Simulation summary

compound & space group & functional & result \\
\hline
K3LiU3S8 & R-3m & HSE06 hybrid DFT & computed E_gap 2.34 eV \\
Sr₂PtZnN & No. 11 & r2SCAN meta-GGA & optical dielectric constant (real part, 633 nm) 8.5; dielectric loss factor ε″ at 633 nm wavelength 8.3 \\